At the HSE06 hybrid DFT level, Sc₅SiTe₄ in I4/m (+4.5% biaxial strain in (001), no Poisson relaxation) shows a near-Fermi-level density of states (DOS, window half-width ≈ 0.2 eV) of 0.542 states/eV per atom, an energy relative to the unstrained structure of 38.28 meV per atom and a mean in-plane stress σ_∥ (positive = tensile) of 4.742 GPa. According to MS-B86bl, Sc2AuAl4Ge2 in I4/mmm has a near-Fermi-level density of states (DOS, window half-width ≈ 0.2 eV) of 0.409 states/eV per atom.